{"compound": "amorphous In-Ga-Zn oxide (In:Ga:Zn = 1:1:4)", "system": "O atom (bonded to 1 Ga and 3 Zn at 1.85 to 2.03 Å), defect-free, quenched sample 4", "method": "HSE06 on r²SCAN geometries", "remark": "such values missed their lab check; a learned potential made the glass", "¹⁷O quadrupole coupling constant (C_Q) [MHz]": -3.37}